Computed values

Compound	System	Functional	Remark	Result
interstitial O at the Σ11 (113)[11̄0] STGB in CaF2-type CoSi₂	one solute atom per 0.94 nm²	DFT-PBEsol	not checked against measurements; the fracture surfaces are metastable	ΔW_sep per solute atom (Rice-Wang), solute at the most stable site of either fracture surface, negative for embrittlement -1.80 eV
H at the fcc Cu Σ7 (321)[1̄11] symmetric tilt GB	one solute atom per 0.96 nm²	RPBE	only its sign in r2SCAN was checked against measurements	Δ(2γ_int) per solute atom in the Rice-Wang model, solute in the as-cleaved position (negative = embrittling) -0.51 eV
Si-site As at the symmetric tilt grain boundary with (103) boundary plane and [010] tilt axis in C11b MoSi₂	one solute atom per 0.99 nm²	DFT-PBEsol	not checked against measurements	ΔW_sep per solute atom (Rice-Wang), solute at the most stable site of either fracture surface, negative for embrittlement -1.24 eV
Zn at the (101̄2)[12̄10] symmetric tilt grain boundary of hcp Ru	one solute atom per 0.69 nm²	DFT-PBEsol	only its sign in r2SCAN was checked against measurements	Δ(2γ_int) per solute atom in the Rice-Wang model, solute in the as-cleaved position (negative = embrittling) -0.57 eV
Re at the Σ11 (113)[1-10] symmetric tilt grain boundary in bcc Mo	one solute atom per 0.99 nm²	DFT-PBEsol	only its sign in r2SCAN was checked against measurements	Δ(2γ_int) per solute atom in the Rice-Wang model, solute in the as-cleaved position (negative = embrittling) 0.60 eV
Cl substituting for Ti at the coincidence interface of C54 TiSi2(001) with Ru(0001)	one solute atom per 0.79 nm², matched at 1:3 surface cells, rotated by 29.9°, Ru strained by 2% and 1.4%, with a the shortest axis and c the longest	DFT-PBEsol	the same calculation in r2SCAN missed its lab check; an idealized interface, with no sites tried inside the Ru; the conductor would break within itself first	effect of solute on work of separation, per solute atom, Rice-Wang (positive = cohesion-enhancing, negative = embrittling), Ru-side fracture surface carrying the solute -4.97 eV
Si substituting for Ru at the coincidence interface of RuAl(110) with N-terminated TiN(111)	one solute atom per 1.64 nm², matched at 13:21 surface cells, rotated by 11.3°, TiN strained by 1.7% and -1.2%	DFT (r2SCAN)	this method missed its lab check; an idealized interface, with no sites tried inside the TiN; the host has moments that may be an artifact; may not be fully relaxed	change in Griffith work of interfacial separation per solute atom (Rice-Wang, negative if embrittling), solute on the RuAl fracture surface -0.15 eV; ΔW_sep (solute on the RuAl fracture surface) -0.01 J m-2
Bi solute at the Σ9(221)[11̄0] STGB in fcc Au	one solute atom per 0.77 nm²	DFT-PBEsol	only its sign in r2SCAN was checked against measurements	Δ(2γ_int) per solute atom in the Rice-Wang model, solute in the as-cleaved position (negative = embrittling) -0.47 eV
S substituting for Al at the coincidence interface of Al-terminated θ-CuAl2(001) with O-terminated α-quartz SiO2(0001)	one solute atom per 1.08 nm², matched at 3:5 surface cells, rotated by 15°, SiO2 strained by 3.5% and -0.4%	RPBE	the same calculation in r2SCAN missed its lab check; an idealized interface, with no sites tried inside the SiO2; the partner has distorted; the fracture surfaces are metastable; the conductor would break within itself first; the bare oxygen-rich face may have a lower form	change in Griffith work of interfacial separation per solute atom (Rice-Wang, negative if embrittling), solute on the CuAl₂ fracture surface -0.39 eV
Cl at the coincidence interface of Ru(0001) with Al-terminated α-Al2O3(0001)	one solute atom per 0.76 nm², matched at 3:1 surface cells, rotated by 30°, Al2O3 strained by -1.6% and -1.6%	DFT (r2SCAN)	this method missed its lab check; an idealized interface, with no sites tried inside the Al2O3; the cell's two interfaces act on each other across the thin layer; a lower structure may exist	change in Griffith work of interfacial separation per solute atom (Rice-Wang, negative if embrittling), solute on the Al₂O₃ fracture surface -2.62 eV; ΔW_sep (solute on the Al₂O₃ fracture surface) -0.55 J m-2
Mn at the coincidence boundary between Ru (0001) and WC-prototype TaN (0001) terminated by Ta	one solute atom per 1.01 nm², matched at 16:13 surface cells, rotated by 13.9°, TaN strained by 2.2% and 2.2%	DFT (r2SCAN)	this method missed its lab check; an idealized interface, with no sites tried inside the TaN; the host has moments that may be an artifact; the conductor would break within itself first	effect of solute on work of separation, per solute atom, Rice-Wang (positive = cohesion-enhancing, negative = embrittling), Ru-side fracture surface carrying the solute -0.59 eV; ΔW_sep (solute on the Ru fracture surface) -0.09 J m-2
P substituting for Al at the Σ3 (111)[1-10] symmetric tilt grain boundary in CsCl-type NiAl	one solute atom per 0.57 nm²	RPBE	not checked against measurements	ΔW_sep per solute atom (Rice-Wang), solute at the most stable site of either fracture surface, negative for embrittlement -1.10 eV